Calculated properties

Within PET-MAD-S 1.6 (machine-learned potential), Cd3HgGe2Te8 [C2] is found to have a shear modulus (VRH average) of 11.83 GPa, a VRH-averaged elastic modulus E of 30.59 GPa, a highest zone-center phonon frequency of the computed cell of 232.2 cm⁻¹, an alloy formation enthalpy from the I-42m parent compounds Hg2GeTe4 and Cd2GeTe4 of 0.052 meV/atom, a polycrystalline Poisson's ratio ν (Hill average) of 0.293 and a polycrystalline longitudinal elastic wave velocity vl of 2.660 km/s. InLaCa2Se4 [#10] was studied in GGA-PBEsol, where its shear modulus (VRH average) equals 23.33 GPa, its VRH-averaged elastic modulus E equals 59.94 GPa, its polycrystalline Poisson's ratio ν (Hill average) equals 0.285, its polycrystalline longitudinal elastic wave velocity vl equals 3.969 km/s, its shear sound speed (polycrystalline) equals 2.177 km/s and its Debye characteristic temperature from elastic data equals 239.7 K. Within PET-OMAD-S (machine-learned potential), Cu3AgGe2S6 [P1] is found to have a shear modulus (VRH average) of 24.46 GPa, a VRH-averaged elastic modulus E of 66.38 GPa, a highest zone-center phonon frequency of the computed cell of 396.0 cm⁻¹, an alloy formation enthalpy from the Imm2 parent compounds Cu2GeS3 and Ag2GeS3 of 7.099 meV/atom, a polycrystalline Poisson's ratio ν (Hill average) of 0.357 and a polycrystalline longitudinal elastic wave velocity vl of 4.841 km/s. Within PET-OMat-S (machine-learned potential), Ti3MoRu2 [P4/mmm] is found to have a shear modulus (VRH average) of 73.03 GPa, a VRH-averaged elastic modulus E of 194.8 GPa, a second-order elastic constant C11 of 326.5 GPa, a second-order elastic constant C12 of 141.6 GPa, a second-order elastic constant C13 of 125.9 GPa and a second-order elastic constant C33 of 319.8 GPa. Within MACE-MPA-0 (machine-learned potential), Al6AgCu2Co6 [#69] (remark: doubtful: it relaxed to a cell whose proportions differ from the given one's by over 8%) is found to have a shear modulus (VRH average) of 55.09 GPa, a VRH-averaged elastic modulus E of 147.3 GPa, a highest zone-center phonon frequency of the computed cell of 316.3 cm⁻¹, a polycrystalline Poisson's ratio ν (Hill average) of 0.337, a polycrystalline longitudinal elastic wave velocity vl of 5.805 km/s and a shear sound speed (polycrystalline) of 2.876 km/s. IrRaNaH6 [#216] was studied in PET-MAD-S 1.6 (machine-learned potential), where its shear modulus (VRH average) equals 5.22 GPa, its VRH-averaged elastic modulus E equals 14.89 GPa, its second-order elastic constant C11 equals 62.25 GPa, its second-order elastic constant C12 equals 19.56 GPa, its second-order elastic constant C44 equals 0.86 GPa and its polycrystalline Poisson's ratio ν (Hill average) equals 0.427. Within SevenNet-l3i5 (machine-learned potential), ZnHg2Cd2Te5 [#119] is found to have a shear modulus (VRH average) of 13.27 GPa, a VRH-averaged elastic modulus E of 35.38 GPa, a second-order elastic constant C11 of 57.24 GPa, a second-order elastic constant C12 of 18.27 GPa, a second-order elastic constant C13 of 30.47 GPa and a second-order elastic constant C33 of 45.99 GPa. Ba2H2Br3Cl [#6] was studied in r²SCAN, where its shear modulus (VRH average) equals 8.78 GPa, its VRH-averaged elastic modulus E equals 23.87 GPa, its alloy formation enthalpy from the P2/m parent compounds BaHBr2 and BaHCl2 equals 6.962 meV/atom, its polycrystalline Poisson's ratio ν (Hill average) equals 0.360, its polycrystalline longitudinal elastic wave velocity vl equals 3.135 km/s and its shear sound speed (polycrystalline) equals 1.467 km/s. Within PET-OMAD-S (machine-learned potential), Zr4Hf4CN [#12] is found to have a shear modulus (VRH average) of 50.31 GPa, a VRH-averaged elastic modulus E of 131.3 GPa, a highest zone-center phonon frequency of the computed cell of 602.5 cm⁻¹, an alloy formation enthalpy from the P-3m1 parent compounds Hf2Zr2N and Hf2Zr2C of -8.137 meV/atom, a polycrystalline Poisson's ratio ν (Hill average) of 0.305 and a polycrystalline longitudinal elastic wave velocity vl of 4.236 km/s. Sn2SrBaF12 [#166] was studied in PET-MAD-S 1.6 (machine-learned potential), where its shear modulus (VRH average) equals 20.48 GPa, its VRH-averaged elastic modulus E equals 55.10 GPa, its second-order elastic constant C11 equals 86.68 GPa, its second-order elastic constant C12 equals 54.99 GPa, its second-order elastic constant C13 equals 32.58 GPa and its second-order elastic constant C33 equals 121.7 GPa. BeMn3Se4 [#215] was studied in r²SCAN (remark: not the ground state), where its shear modulus (VRH average) equals 23.09 GPa, its VRH-averaged elastic modulus E equals 61.54 GPa, its largest on-site spin moment equals 4.455 μB, its alloy formation enthalpy from the F-43m parent compounds BeSe and MnSe equals 28.56 meV/atom, its polycrystalline Poisson's ratio ν (Hill average) equals 0.333 and its polycrystalline longitudinal elastic wave velocity vl equals 4.609 km/s. AcSbOSe2 [#129] was studied in SevenNet-l3i5+D3(BJ) (machine-learned potential), where its shear modulus (VRH average) equals 18.38 GPa, its VRH-averaged elastic modulus E equals 50.53 GPa, its second-order elastic constant C11 equals 123.7 GPa, its second-order elastic constant C12 equals 66.93 GPa, its second-order elastic constant C13 equals 44.70 GPa and its second-order elastic constant C33 equals 74.68 GPa. Within PET-OMat-S (machine-learned potential), NiNb8 [#139] is found to have a shear modulus (VRH average) of 38.50 GPa, a VRH-averaged elastic modulus E of 107.8 GPa, a second-order elastic constant C11 of 253.9 GPa, a second-order elastic constant C12 of 134.7 GPa, a second-order elastic constant C13 of 145.1 GPa and a second-order elastic constant C33 of 252.8 GPa. CuCd2GaSe4 [Pmn21] was studied in PET-OMAD-S+D3(BJ) (machine-learned potential), where its shear modulus (VRH average) equals 18.64 GPa, its VRH-averaged elastic modulus E equals 50.90 GPa, its highest zone-center phonon frequency of the computed cell equals 251.7 cm⁻¹, its polycrystalline Poisson's ratio ν (Hill average) equals 0.365, its polycrystalline longitudinal elastic wave velocity vl equals 3.865 km/s and its shear sound speed (polycrystalline) equals 1.781 km/s. Within PET-MAD-S 1.6 (machine-learned potential), Sn5Si3C4Ge4 [#8] is found to have a shear modulus (VRH average) of 53.20 GPa, a VRH-averaged elastic modulus E of 134.1 GPa, a highest zone-center phonon frequency of the computed cell of 732.8 cm⁻¹, an alloy formation enthalpy from the Pmc21 parent compounds Si2CGe and Sn2CGe of -17.94 meV/atom, a polycrystalline Poisson's ratio ν (Hill average) of 0.261 and a theoretical Vickers hardness (Hv, empirical model) of 8.034 GPa. Within PET-OMat-S (machine-learned potential), Zr6B2CS3 [C2/m] is found to have a shear modulus (VRH average) of 86.60 GPa, a VRH-averaged elastic modulus E of 216.4 GPa, a polycrystalline Poisson's ratio ν (Hill average) of 0.249, a polycrystalline longitudinal elastic wave velocity vl of 6.689 km/s, a shear sound speed (polycrystalline) of 3.865 km/s and a Debye characteristic temperature from elastic data of 505.2 K. Within EAM (force field), FeCoPt4Ni4 [P4mm] (remark: doubtful: it relaxed to a cell whose proportions differ from the given one's by over 8%) is found to have a shear modulus (VRH average) of 51.96 GPa, a VRH-averaged elastic modulus E of 143.8 GPa, a second-order elastic constant C11 of 278.3 GPa, a second-order elastic constant C12 of 172.9 GPa, a second-order elastic constant C13 of 196.9 GPa and a second-order elastic constant C33 of 201.6 GPa. YHBrI [#164] was studied in SevenNet-0+D3(BJ) (machine-learned potential), where its shear modulus (VRH average) equals 12.99 GPa, its VRH-averaged elastic modulus E equals 33.85 GPa, its second-order elastic constant C11 equals 86.42 GPa, its second-order elastic constant C12 equals 28.73 GPa, its second-order elastic constant C13 equals 6.27 GPa and its second-order elastic constant C33 equals 35.41 GPa. Sr8N4O [#216] was studied in vdW-DF-cx, where its shear modulus (VRH average) equals 16.97 GPa, its VRH-averaged elastic modulus E equals 45.41 GPa, its second-order elastic constant C11 equals 57.11 GPa, its second-order elastic constant C12 equals 41.57 GPa and its second-order elastic constant C44 equals 28.42 GPa. Within MACE-MPA-0 (machine-learned potential), CoNiMg2Sb2 [#72] is found to have a shear modulus (VRH average) of 25.80 GPa, a VRH-averaged elastic modulus E of 68.51 GPa, a highest zone-center phonon frequency of the computed cell of 236.3 cm⁻¹, a polycrystalline Poisson's ratio ν (Hill average) of 0.328, a polycrystalline longitudinal elastic wave velocity vl of 4.064 km/s and a shear sound speed (polycrystalline) of 2.056 km/s. Pd6Ca2As3 [#189] was studied in SevenNet-0 (machine-learned potential), where its shear modulus (VRH average) equals 19.25 GPa, its VRH-averaged elastic modulus E equals 53.65 GPa, its second-order elastic constant C11 equals 117.4 GPa, its second-order elastic constant C12 equals 84.00 GPa, its second-order elastic constant C13 equals 64.45 GPa and its second-order elastic constant C33 equals 102.6 GPa. Within PET-OMat-S (machine-learned potential), SnTiCd2Cu4Se4Te4 [#38] is found to have a shear modulus (VRH average) of 16.15 GPa, a VRH-averaged elastic modulus E of 43.72 GPa, a highest zone-center phonon frequency of the computed cell of 294.6 cm⁻¹, an alloy formation enthalpy from the Fmm2 parent compounds Cu2CdSnSe2Te2 and Cu2CdTiSe2Te2 of 1.713 meV/atom, a polycrystalline Poisson's ratio ν (Hill average) of 0.353 and a polycrystalline longitudinal elastic wave velocity vl of 3.567 km/s. double perovskite Ba2NaO6I was studied in GGA-PBEsol, where its shear modulus (VRH average) equals 51.10 GPa, its VRH-averaged elastic modulus E equals 127.7 GPa, its second-order elastic constant C11 equals 159.7 GPa, its second-order elastic constant C12 equals 47.34 GPa, its second-order elastic constant C44 equals 47.97 GPa and its polycrystalline Poisson's ratio ν (Hill average) equals 0.249. Within MACE-MPA-0 (machine-learned potential), Ga5Ni4Ru [#123] is found to have a shear modulus (VRH average) of 49.69 GPa, a VRH-averaged elastic modulus E of 135.1 GPa, a second-order elastic constant C11 of 193.3 GPa, a second-order elastic constant C12 of 146.1 GPa, a second-order elastic constant C13 of 138.4 GPa and a second-order elastic constant C33 of 214.9 GPa.